Ba2GaO2N [C2/c]
functional: r2SCAN
density: 6.09 g/cm³
energy above competing phases: 59 meV/atom
cohesive energy: 4.88 eV/atom

MgHfF6 [Fm-3m]
functional: r2SCAN
density: 4.18 g/cm³
energy above competing phases: -10 meV/atom
cohesive energy: 5.66 eV/atom

Rb2NiAs2 [Cmcm]
functional: r²SCAN+rVV10
density: 4.47 g/cm³
energy above competing phases: -27 meV/atom
cohesive energy: 3.05 eV/atom

MgInGaTe2Se2 [C2]
functional: r2SCAN
density: 4.81 g/cm³
energy above competing phases: 46 meV/atom
cohesive energy: 3.12 eV/atom

barite-type calcium sulfate
functional: r²SCAN+rVV10
density: 3.27 g/cm³
energy above competing phases: 34 meV/atom
cohesive energy: 5.19 eV/atom
experimental value: CaSO4 (Cmcm): cohesive energy = 2887.8 kJ/mol (298.15 K, enthalpy of atomisation at 298 K); CaSO4 (orthorhombic, Cmcm): density = 2.96 g/cm³ (298 K)

Mg2GaNbO6 [R3]
functional: r2SCAN
density: 4.85 g/cm³
energy above competing phases: 44 meV/atom
cohesive energy: 5.72 eV/atom

CsLuW2O8 [P-3m1]
functional: r2SCAN
density: 5.29 g/cm³
energy above competing phases: 13 meV/atom
cohesive energy: 6.37 eV/atom

claudetite (arsenic(III) oxide)
functional: r²SCAN+D4
density: 4.23 g/cm³
energy above competing phases: -124 meV/atom
experimental value: density = 4020 kg/m³ (monoclinic (claudetite II))

GeSi5 [I-4m2]
functional: r²SCAN+rVV10
density: 2.89 g/cm³
energy above competing phases: 5 meV/atom
cohesive energy: 4.69 eV/atom

ordered GeSe0.5S0.5 [Pmc21]
functional: r²SCAN+rVV10
density: 4.75 g/cm³
energy above competing phases: 31 meV/atom
cohesive energy: 3.72 eV/atom

MnGe(BO3)2 [R-3]
functional: r²SCAN+U
density: 4.42 g/cm³
energy above competing phases: -1 meV/atom

AgAsS2 [R-3]
functional: r²SCAN+rVV10
density: 4.82 g/cm³
cohesive energy: 3.27 eV/atom
experimental value: density = 4.77 g/cm³ (trechmannite, synthetic, X-ray density)